Calculations on the (010) monoclinic SmMoO4F surface (space group P21/c, #14) (top layer O, then O) with r2SCAN yield a surface energy of 0.48 J/m².

Calculations on the (11-20) hexagonal Y3CuSiS7 surface (space group P63, #173) (top layer Y, then YS, from the bulk band edges) with r2SCAN yield an electron affinity of 2.47 eV.

With r2SCAN, we obtain for the (110) cubic WRu3 surface (space group Pm-3m, #221) (top layer half a plane of Ru, then WRu) a surface energy of 3.03 J/m².

Calculations on In on N's site in wurtzite InN (space group P63mc) with HSE06 (remark: further charges may be stable) yield a transition level above valence band (+1/0) of 0.67 eV and a transition level below conduction band (+1/0) of 0.00 eV.

With r2SCAN with HSE06 band edges, we obtain for an Al antisite on the Li site (Al_Li) in rhombohedral K2LiAlH6 (space group R-3m, #166) (remark: further charges may be stable) a transition level above valence band (+2/0) of 2.71 eV and a transition level below conduction band (+2/0) of 0.98 eV.

Calculations on a neutral S vacancy (V_S) in hexagonal Eu5Zr3S12 (space group P-62m, #189) (Wyckoff 3f, x = 0.53, y = 0, z = 0, sulfur-rich growth conditions) with r2SCAN yield a formation energy of 1.59 eV.

Calculations on the (001) orthorhombic La2NiCuGe4 surface (space group Amm2, #38) (top layer Cu, then 2 Ge) with r2SCAN yield a work function of 4.54 eV.

Calculations on interstitial H in orthorhombic LaScO3 (space group Pnma) (in the growth that favours it most) with r2SCAN with HSE06 band edges yield a formation energy with Fermi level at valence band top (charge +1) of -1.57 eV and a formation energy with Fermi level at valence band top (charge -1) of 6.31 eV.